DFT results

compound; space group; system; theory; remark; result
Au adatom on Mo(211); -; -; transition-state theory on r2SCAN+rVV10; "this method missed its lab check on barriers; the slab's magnetism may be an artefact"; "k_hop per path along the easiest direction (T = 25 °C) 3.5e+07 s⁻¹; k_hop per path along the easiest direction (T = 100 °C) 2.7e+08 s⁻¹; k_hop per path along the easiest direction (T = 250 °C) 2.7e+09 s⁻¹; k_hop per path along the easiest direction (T = 400 °C) 9.8e+09 s⁻¹"
iridium (Ir); Fm-3m; (111) cleavage with Pb replacing Ir atoms at the fracture plane, 3.91 Pb atoms/nm² (1 per 4 primitive surface cells), charge-neutral supercell, cleaved between atomic layers 2.22 Å apart; r²SCAN; not checked against measurements; "change in work of separation per Pb solute atom vs. the undoped crystal, without surface relaxation -1.80 eV; ideal cleavage strength (rigid separation) 32.3 GPa; relative change in maximum cleavage stress compared with the pristine crystal -23.9 %"
amorphous multicomponent oxide with In, Ga and Zn cations in a mole ratio of 2:1:2; -; "Zn atom (bonded to 3 O and 2 H; to 4 O without the defect; 1.66 Å from the defect) at an O vacancy holding two H (charge 0; as two H on metals; the missing O was bonded to 2 In and 1 Zn; nearest metals Zn at 2.0 Å, In at 2.1 Å, Zn at 2.9 Å, In at 3.1 Å and Zn at 3.4 Å)"; HSE06 on r2SCAN geometries; "such values missed their lab check; a learned potential made the glass; includes a lasting rearrangement of the glass"; ⁶⁷Zn C_Q 15.5 MHz
cleavage of SiH₄* into SiH₃* + H* on a tetragonal MoSi₂(112) slab terminated by Si and pre-covered by 9.7 CO per nm²; -; lateral cell area: 1.24 nm²; optB88-vdW//rev-vdW-DF2; "the same calculation in rev-vdW-DF2 missed its lab check on clean surfaces' barriers; the surface itself rearranges; an adsorbed state may be short-lived; the layer has a lower arrangement that the search missed; may include a further rebuilding of the surface; the top lies below the separated reactants or products"; energy barrier for the surface reaction from the adsorbed initial state 1.08 eV
oxidative addition NiCl₂(g) + GeH₄(g) → NiH(GeH₃)Cl₂(g); -; -; r2SCAN-D4//ωB97X-D3(BJ); "the same calculation in ωB97M-V missed its lab check on transition metals' reaction enthalpies; spin-contaminated; a species has a lower, rearranged form"; enthalpy change from reactants to products at 298 K 105.4 kJ/mol
α-cristobalite SiO2(101) with 4.9 single silanols per nm²; -; "reaction Ga-O-H* + ZnEt2 → Ga-O-ZnEt* + C2H6 (next cycle's ligand exchange; following O-H* + GaMe3 → O-GaMe2* + CH4 and then O-GaMe2* + H2O → O-GaMe(OH)* + CH4 and then O-GaMe(OH)* + H2O → O-Ga(OH)2* + CH4; the grafted Ga is bonded to one O and one OH of the surface), 1.63 nm² cell"; r2SCAN+rVV10; the starting surface has a lower form; "highest occupied level of the slab relative to the vacuum level before the reaction -7.76 eV; energy of the slab's lowest unoccupied state relative to the vacuum level before reaction -1.70 eV; out-of-plane dipole moment change per cell from the starting surface to the transition state (outward positive) 0.03 e Å"
monoclinic HfO2; P21/c; S on O's site next to Ta on Hf's site, charge -1, spin 1, on the O site with 3 Hf at a mean 2.08 Å, about C1 symmetry, nucleus: Hf with 6 O at 2.04 to 2.34 Å and 1 S at 2.37 Å, 4.41 Å from the atom with the most spin; PBEsol on HSE06 geometries; -; ∫(ρ↑ − ρ↓) dV over the atom's Voronoi cell 0.033 electrons
reaction Si2Cl6* → SiCl2SiCl3* + Cl* on Si-terminated PtSi(011) (axes b < a < c) precovered with 5.7 Cl per nm²; -; lateral cell area: 1.58 nm²; r2SCAN+rVV10//rev-vdW-DF2; "the same calculation in rev-vdW-DF2 missed its lab check on clean surfaces' barriers; the surface itself rearranges; DFT didn't follow the whole path"; "energy barrier for the surface reaction from the adsorbed initial state 2.43 eV; E_TS − E(gas-phase reactant) 2.06 eV"
nickel trialuminide (NiAl₃); Pnma; Fe3C-type structure (c < a < b), uniaxial tension along [001]; RPBE; not checked against measurements; engineering tensile strain at peak stress 15 %
orthorhombic Hf0.5Zr0.5O2 between TiN(111) electrodes with 5.6 more O per nm²; -; "Ti atom (bonded to 3 N at 2.00 to 2.18 Å, 3 O at 2.17 to 2.66 Å and 1 F at 2.41 Å; bonded to the added F; in the electrode's outer plane that the polarization points towards) at interstitial F (1.6 Å into the electrode from the electrode's outer plane that the polarization points towards) in a stack"; r²SCAN; "one small model of the interface; the oxide has a head-to-head domain wall; includes a wider rearrangement of the stack; atoms move off their sites; the defect has rebonded away from its first site"; ground-state Bader charge of Ti 1.73 e
SnS-type SnGeSe₂ monolayer, GeSe side up and SnSe side down; -; structural relaxation initialized in a polar state; r2SCAN+rVV10; not checked against measurements; "lattice parameter in the armchair direction 4.599 Å; zigzag lattice constant 3.956 Å; thickness t between the top and bottom planes of atoms 2.78 Å; polar cation displacement along the armchair direction 0.499 Å; in-plane component of the 2D polarization 410 pC/m; V(top vacuum) − V(bottom vacuum) -0.392 V"
zinc-blende CdTe; F-43m; Pb on Cd's site, net spin 0 μB at charge +2 and 1 μB at charge +1; DD-r2SCAN + one-dimensional multiphonon theory with HSE06 coupling; "other routes probably dominate; such values missed their lab check badly, and real capture can be far faster"; hole capture cross section by direct multiphonon emission at 300 K for the defect in charge state +1 1.6e-20 cm²
(0001) surface of β-Si₃N₄ with OH and NH coverages of 6.0 and 6.0 nm⁻²; -; "Ta atom (in C16H40N4Ta, which has no bond to the surface; bonded to 4 N) of reacted Ta(NtBu)(NEt2)3 (turned into C16H40N4Ta (with H from the slab, with no bond to the surface)), at a coverage of 0.67/nm²"; HSE06 ΔSCF on r2SCAN+rVV10 geometries; "its lab check passed, but had no case like this; the surface is metastable, as it has a lower form; its calibration, in a metal, may not carry over; other products may be lower; less sure for a transition metal in a compound"; binding energy E_b of the tantalum 4f7/2 level with respect to the vacuum level of the surface without adsorbates (calibrated to one measured line) 30.06 eV
bixbyite In₂O₃(111) hydroxylated with 3.4 bridging OH nm⁻²; -; etch step *In + *OH + HF(g) + HF(g) → *In-F + HF(g) + H2O(g) (HF turning OH into H2O, with a second HF as the proton's relay), 1.78 nm² slab model; r2SCAN+rVV10; -; "highest occupied level of the slab relative to the vacuum level before reaction -5.78 eV; slab LUMO energy vs. vacuum before the reaction step -4.04 eV; position of the slab's highest occupied electronic level after the step and loss of any gaseous product (vacuum level set to zero) -6.02 eV; E_LUMO − E_vac of the slab (after the step, any gaseous product desorbed) -4.28 eV"
otherwise clean InAs(110); -; "reaction PH3(g) + Cl* → PH2* + HCl(g) (exchange with a surface group; the molecule's H atom bonds to the surface group's Cl atom, and the rest of the molecule stays on the surface) at a surface In atom, a neighbouring As bears H, 1.57 nm² cell"; r2SCAN+rVV10; -; "zero-point vibrational contribution to ΔE_ads in the pre-reaction state 0.07 eV; ΔZPE of reaction (separated reactants → separated products) -0.03 eV"
reaction Ru(chd)(CO)3* → Ru(cyclo[CH2CHCHCHCHCH])(CO)3* + H* on Ru(10-15); -; chd: 1,3-cyclohexadiene; r2SCAN+rVV10//rev-vdW-DF2; "this method puts whole depositions too far uphill; an adsorbate's ring lies on the surface, and has nearly left its metal"; reaction energy with each species adsorbed separately -0.95 eV
La-doped m-HfO₂ (P21/c), 12.5 cat% La, with 3.12% compensating O vacancies; -; epitaxially strained to the (001) plane of the polar phase at 0% biaxial strain, in its own lowest-energy orientation, single Hf₂₈La₄O₆₂ SQS; HSE06 on r2SCAN+rVV10 geometries; not checked against measurements; "offset of the highest occupied level from that of the polar Pca2_1 film, aligned at the anions -0.02 eV; CBO with respect to the polar Pca21 film, aligned at the anions -0.16 eV"
indium phosphide (InP); F-43m; Mg_In at the In core of the 30° Shockley partial dislocation, Burgers vector 1/6⟨112⟩, line along ⟨110⟩, glide plane (111), core structure: glide set, with its core atoms paired along the line, one defect per 16.7 Å of line; HSE06 on r2SCAN geometries; "the same calculation in r2SCAN missed its lab check in Si; includes the potential of a charged line, which depends on the cell"; "binding energy of the defect to the dislocation, positive for attraction, Fermi level 65% of the way from VBM to CBM, charge state +1 at the core vs -1 in the bulk 0.58 eV; dislocation binding energy of the defect with charge -1, positive if attractive 0.04 eV"
amorphous multicomponent oxide with In, Ga and Zn cations in a mole ratio of 1:2:1; -; "O atom (neighbours Ga at 1.94 Å (which has 5 O), Ga at 1.98 Å (5 O), Zn at 1.99 Å (4 O), Zn at 2.48 Å (4 O); 2.53 Å from the defect) at an O vacancy (charge 0; the missing O was bonded to 1 In and 2 Zn; nearest metals Zn at 1.6 Å, In at 1.6 Å, Zn at 1.9 Å, Ga at 3.4 Å and Ga at 3.6 Å)"; r²SCAN; "not checked against measurements; a learned potential made the glass; with the core hole its sign may differ"; "initial-state O 1s core-level binding energy shift relative to the O average in the defect-free film -0.01 eV; initial-state O 1s core-level binding energy shift relative to the same atom in the defect-free structure 0.38 eV"
diffusion of the N vacancy along the Σ9 (221)[1-10] symmetric tilt grain boundary in rock-salt TiN; -; -; RPBE; not checked against measurements; "migration barrier along [1-10] 1.09 eV; migration barrier along [11-4] 2.34 eV; lowest activation energy for migration along the boundary minus that in the bulk -2.24 eV; migration barrier in the easiest direction minus the bulk's, plus the segregation energy -2.33 eV"
4H-SiC; P63mc; Ca on C's site, 4H polytype, hexagonal (h) C site, charge +2, Ca relaxed off the site, no free-carrier scattering, 1e20 defects/cm³, averaged over directions; PBEsol (partly with r2SCAN force constants) + T-matrix and Boltzmann transport; "the same calculation in r2SCAN missed its lab check on dopants that give free carriers; the defect's scattering is probably a little low; may not be converged in the phonon mesh; rough, as its electronic state depends on the k-points"; "κ_lat(200 K) 217 W/(m K); κ_lat(400 K) 102 W/(m K); κ_lat(600 K) 72.5 W/(m K)"
the reaction Al(CH3)2Cl* → Al(CH3)2* + Cl* on Al-terminated RuAl(100) precovered with 14.9 Al per nm²; -; 1.07 nm² cell; rev-vdW-DF2; the layer is metastable; "aluminum-chlorine distance in the activated complex (bond being broken) 3.35 Å; imaginary frequency of the transition state (magnitude, rigid slab) 67 1/cm; q_ads(TS), net Bader charge -0.32 e; zero-point energy contribution to the forward activation barrier -0.02 eV"
amorphous multicomponent oxide with In, Ga and Zn cations in a mole ratio of 2:1:3; -; "Zn atom (bonded to 4 O; 2.68 Å from the defect) at interstitial H (charge -1; as H on metal; nearest metals Zn at 1.7 Å, Zn at 1.7 Å, Zn at 2.5 Å, Zn at 2.7 Å and In at 3.0 Å)"; LAK on r2SCAN geometries; "such values missed their lab check; a learned potential made the glass; usually not the lowest form at this charge; includes a lasting rearrangement of the glass"; ⁶⁷Zn C_Q 16.1 MHz
magnesium oxide (MgO); -; Cu at an interstitial site (Cuᵢ), defect charge +2, spin moment 1 μ_B, 1×10²⁰ defects per cm³, phonon-electron scattering not included; HSE06 (partly with r2SCAN force constants) + T-matrix and Boltzmann transport; "the same calculation in r2SCAN missed its lab check on dopants that give free carriers; the defect's scattering is probably a little low; leaves out scattering by the defect's spin or reorientation; rough, as an atom is too loosely held to be harmonic"; "mean inverse phonon lifetime at 2 THz from defect-induced force-constant changes alone 480 ns⁻¹; mean inverse phonon lifetime at 3 THz from defect-induced force-constant changes alone 460 ns⁻¹; mean inverse phonon lifetime at 4 THz from defect-induced force-constant changes alone 300 ns⁻¹; mean inverse phonon lifetime at 6 THz from defect-induced force-constant changes alone 270 ns⁻¹; mean inverse phonon lifetime at 8 THz from defect-induced force-constant changes alone 230 ns⁻¹; mean inverse phonon lifetime at 12 THz from defect-induced force-constant changes alone 290 ns⁻¹"
silicon (Si); -; Ir on a lattice site (Ir_Si), spin state with total moment 0 μB for defect charge +1 and 1 μB for defect charge 0; HISS; such values missed their lab check; "PL band width W(0 K) for electron capture by the +1 state 0.13 eV; free-to-bound emission linewidth at 0 K (hole capture in charge state 0) 0.12 eV"
cobalt disilicide (CoSi₂); Fm-3m; (111) cleavage with N replacing Si atoms at the fracture plane, CaF2-type structure, N areal density 2.05 nm⁻² or 1 per 4 in-plane primitive cells, neutral supercell, cut between layers spaced 1.53 Å, Si outermost on both faces; r²SCAN; "not checked against measurements; r2SCAN probably overstates the clean faces' magnetism"; "change in relaxed work of separation per N atom (bulk-to-surface segregation energy, negative if embrittling) -1.89 eV; relative change in relaxed work of separation with respect to the pure crystal -18.4 %; relaxed cleavage energy (sum over both faces) 2.74 J/m2"
rutile tin dioxide; P4₂/mnm; Fe at an interstitial site (Feᵢ), net charge: +2, number of unpaired electrons: 4; HSE06 (partly with r2SCAN force constants) + T-matrix; "not checked against measurements; the defect's scattering is probably a little low; a charged defect's resonance can depend on the cell's size; leaves out scattering by the defect's spin or reorientation"; lowest frequency of resonant phonon scattering, identified from phase shifts, sharp or broad 2.9 THz
water-induced Si–O bond rupture in a low-κ organosilicate modeled as a Si(CH₃)₂(OH)-OH cluster in aqueous solution; -; direct mechanism in pure water, no adduct, 3 extra explicit H2O, alternative to the lowest-energy path found; r2SCAN-D4/SMD//B3LYP-D4; this method missed its lab check; maximum Gibbs energy rise from the reactants or any minimum to a later transition state at 25 °C 130.4 kJ/mol
fluorinated (-111) surface of monoclinic HfO₂ with 18.3 F atoms per nm²; -; "reaction Hf(SCH3)2* + 2 F* → Hf vacancy + HfF2(SCH3)2(g) at a top Hf atom (originally bonded to 6 F; already out on the surface, 6.3 Å from its lattice site), after surface restructuring, in a cell of 1.31 nm²"; RPBE//r2SCAN+rVV10; "not checked against measurements; includes a rearrangement of the surface; the surface has many rebuilt forms, and lower ones may exist; the surface is metastable, as it has a lower form"; desorption energy (E_des) of the etch product 0.50 eV
rearranged form of fluorinated α-Al2O3(1-102), with terminal F and bridging F, after replacing 4.9 O per nm² by 2 F each; -; A = 1.22 nm² per surface cell; r2SCAN+rVV10; "a rebuilt layer, which a real surface needn't reach; from a provisional projection"; "mean F-Al ICOHP for added F bonded to 2 Al -5.19 eV; average F–Al ICOBI of added F atoms coordinated to 2 Al 0.37"
GaAlAs2 (P-4m2) with C on 1.56% of the As sites (3.4×10²⁰ cm⁻³); -; ordered alloy, periodic array of neutral dopants, at the undoped r2SCAN lattice, no spin-orbit coupling; TASK on r2SCAN geometries; not checked against measurements; "valence-band shift ΔE_v relative to the undoped crystal, aligned at the host cores 0.032 eV; band-unfolding weight of the VBM state 99 %; C character of the VBM 1.0 %; ΔE_C on doping (host-core aligned) 0.009 eV; conduction-band-edge spectral weight after doping 98 %; atom-projected weight of C at the conduction band edge E_C 1.1 %"
N-doped 2H-MoSe₂ (P63/mmc) with 1% of Se sites substituted (3.2×10²⁰ cm⁻³); -; neutral dopants periodically arranged in the layered bulk, cell fixed to the undoped r2SCAN+rVV10 one, spin-orbit interaction omitted; LAK on r2SCAN+rVV10 geometries; "not checked against measurements; its carriers are neither clearly free nor bound"; "ΔE_C on doping (host-core aligned) 0.029 eV; conduction-band-edge spectral weight after doping 95 %; atom-projected weight of N at the conduction band edge E_C 0.1 %; exchange splitting of the conduction band minimum (minority minus majority spin) 0.011 eV"